Simulation summary

With r2SCAN, we obtain for trigonal Fe$_{5}$Sn (P$\bar{3}$m1) an atomic volume of 13.1 A^3/atom.

With HSE06, we obtain for LaV3O9 (P21/m) a magnetic moment per atom of 0.00 Bohr magnetons per atom.

Calculations on U3Fe6Ge2 (Im-3m) with r2SCAN yield a maximum on-site magnetic moment of 2.42 Bohr magnetons, a spontaneous magnetization of 0.31 T and an absolute spin polarisation at the Fermi level of 54 %.

With r²SCAN, with faces that a learned potential relaxed and DFT didn't, we obtain for monoclinic Ti$_{3}$BiTe (P2$_{1}$/m) a 5 nm particle formation energy from slabs optimized with a machine learning potential rather than DFT of -0.275 eV/atom.

Calculations on hexagonal Ta$_{2}$V$_{3}$Mn (P6$_{3}$/mmc) with r2SCAN yield a shear modulus μ of 95 GPa and a Young's modulus (Y) of 251 GPa.

Calculations on the (21-31) surface of In6SnBr8 (R-3) with r²SCAN+rVV10 yield a surface energy γ of 0.19 J/m2.

With r²SCAN+rVV10, we obtain for rhombohedral Na$_{3}$GdI$_{3}$Br$_{3}$ (R3) a density of 4.13 g/cm3, a formation energy ΔE$_{cp}$ relative to the most competing phases of 32 meV/atom and a cohesive energy E$_{c}$ of 3.35 eV/atom.

Calculations on tetragonal LiCd$_{2}$InTe$_{4}$ (I$\bar{4}$2m) with HSE06 yield a calculated direct band gap of 1.97 eV and a calculated electronic band gap E$_{g}$ with SOC included of 1.67 eV.

With r²SCAN+rVV10, we obtain for the (001) surface plane of monoclinic K$_{3}$BP$_{2}$ (C2/c) a surface energy γ of 0.36 J/m2.

With HSE06, we obtain for cubic CdO$_{2}$ (Pa$\bar{3}$) a calculated energy gap of 3.06 eV.

Calculations on tetragonal Zr$_{3}$SiO$_{8}$ (I$\bar{4}$2m) with r²SCAN+rVV10 yield an atomic volume of 10.7 A^3/atom.

With r2SCAN, we obtain for wurtz-stannite Li$_{2}$CdSnS$_{4}$ a density of 3.40 g/cm3, a formation energy ΔE$_{cp}$ relative to the most competing phases of -10 meV/atom and a cohesive energy E$_{c}$ of 3.41 eV/atom.

Calculations on Ag2MgSnSeS3 (Cm) with r²SCAN+rVV10 yield a magnetic moment per atom of 0.00 Bohr magnetons per atom.

With r²SCAN+rVV10, we obtain for the (10$\bar{1}$) surface plane of triclinic SbTe$_{2}$F$_{6}$ (P$\bar{1}$) a surface energy γ of 0.18 J/m2.

Calculations on the (210) surface of TmRuZn (Pnma) (slab: large) with r2SCAN yield a ΔE$_{ads}$(H$_{2}$O) at the r²SCAN level of -0.91 eV, a ΔE$_{ads}$(NH$_{3}$) at the r²SCAN level of -1.06 eV and a r²SCAN relative adsorption energy ΔΔE_ads(H$_{2}$O − NH$_{3}$) of 0.149 eV.

With r²SCAN+rVV10, we obtain for trigonal NaNb$_{6}$Se$_{8}$ (P$\bar{3}$) a bulk modulus of 89 GPa.

With r²SCAN+U, we obtain for CrTiNbO6 (P42nm) a magnetic moment per atom of 0.00 Bohr magnetons per atom.

Calculations on orthorhombic AgSbTe (Pnma) with r²SCAN+rVV10 yield a density of 6.07 g/cm3, a formation energy ΔE$_{cp}$ relative to the most competing phases of 64 meV/atom, a cohesive energy E$_{c}$ of 2.84 eV/atom and a DOS(E$_{F}$) of 0.08 per eV per atom.

Calculations on monoclinic KPrMo$_{2}$O$_{8}$ (C2/c) with r2SCAN yield a bulk modulus of 66 GPa.

With r²SCAN+rVV10, we obtain for a neutral oxygen vacancy in hexagonal Tl$_{3}$SbO$_{4}$ (P6$_{3}$) (O-rich growth conditions) a ΔE$_{f}$ of 1.67 eV.

With r2SCAN, we obtain for tetragonal RhBe$_{16}$Sn$_{7}$Ge$_{8}$As$_{32}$ (P$\bar{4}$) (remark: the magnetic order is undecided) a maximum on-site magnetic moment of 0.33 Bohr magnetons, a spontaneous magnetization of 0.01 T, an absolute spin polarisation at the Fermi level of 56 % and a FM stabilisation energy against the most favourable competing order of 1 meV per magnetic atom.

Calculations on a vanadium substitutional on yttrium in cubic Y$_{3}$ScO$_{6}$ (Ia$\bar{3}$) with r²SCAN, against HSE06's band edges yield a donor ionization energy ΔE$_{D}$ from the conduction band edge of 2.40 eV, an acceptor level above the VBM of 4.30 eV, an ionisation energy of the defect's deepest level with respect to the closer band edge of 2.40 eV, a defect emission peak energy of 1.89 eV and a classical energy barrier to non-radiative capture at the defect of 0.83 eV.

Calculations on MgIn2SiN4 (I-42m) with HSE06 yield a calculated energy gap of 2.46 eV.

Calculations on orthorhombic HfZr$_{2}$C$_{2}$ (Fddd) with r2SCAN yield a magnetic moment per atom of 0.00 Bohr magnetons per atom.